formula	symmetry	system	functional	remark	result	observed
zirconium tin telluride (ZrSn₃Te₈)	R3̄m, no. 166	As(Te) (next to 3 Sn), 12.5% As doping	r2SCAN	-	density of states within about 0.4 eV of the Fermi level 0.521 states/eV per atom	-
zirconium titanium silicide (ZrTiSi₄)	Amm2, no. 38	-	PBEsol	-	density of states within about 0.4 eV of the Fermi level 0.277 states/eV per atom	-
CoCdSb₂S₂	Pm, no. 6	P(S) (next to 2 Cd, 1 Co and 1 Sb), 1/8 substitution	LDA	-	lattice constant a 5.147 Å; lattice constant b 3.725 Å; lattice constant c 6.203 Å; mean distance from the doped site to its 4 nearest neighbours 2.440 Å; change in volume per atom -0.147 %	-
rutile tin(IV) oxide(001)	-	9.7 Å thin film	HSE06@PBE	-	calculated smallest direct gap 2.017 eV	bulk SnO2 (P42/mnm): band gap = 3.5 eV (approximate)
scandium sesquioxide	R3̄c, no. 167	-	PBE+rVV10L	-	formation energy -3.59 eV/atom	Sc2O3 (Ia-3): formation enthalpy = -1908.7 kJ/mol (298 K)
ScSbTe₃	P2/m, no. 10	two-dimensional (2D) nanosheet, layer count 2	PBE+D3(BJ)	-	cleavage energy 0.42 J/m2	-
YAlSi	Cmcm	(110) surface, 3.7 Å film	WC	doubtful: it includes the strain energy of another functional's geometry	surface energy 1.60 J/m2	-
aluminum indium gallium oxide (AlInGa₂O₆)	Cm, no. 8	-	PBEsol+D3(BJ)	doubtful: it includes the strain energy of another functional's geometry	formation energy -2.03 eV/atom	-